Computed values

the reaction cyclo[C(CHCH3)CCHCHCH]* → cyclo[C(CHCH2)CCHCHCH]* + H* on Ru(10-15)
functional: harmonic transition-state theory on rev-vdW-DF2
remark: this method missed its lab check on barriers
log₁₀ of the forward rate constant k$_f$ (s⁻¹) at 200 °C: 9.3
log₁₀ of the forward rate constant k$_f$ (s⁻¹) at 300 °C: 9.9
log₁₀ of the forward rate constant k$_f$ (s⁻¹) at 400 °C: 10.3
log10 of the backward rate constant in site⁻¹ s⁻¹ at 300 °C and unit coverages: 3.7

CH$_2$NH$_2$* → CH$_2$* + NH$_2$* on Mo(111)
functional: harmonic transition-state theory on optB88-vdW//rev-vdW-DF2
remark: the same calculation in rev-vdW-DF2 missed its lab check on barriers
log₁₀ of the forward rate constant k$_f$ (s⁻¹) at 200 °C: 5.8
log₁₀ of the forward rate constant k$_f$ (s⁻¹) at 300 °C: 7.2
log₁₀ of the forward rate constant k$_f$ (s⁻¹) at 400 °C: 8.2
log10 of the backward rate constant in site⁻¹ s⁻¹ at 300 °C and unit coverages: -1.4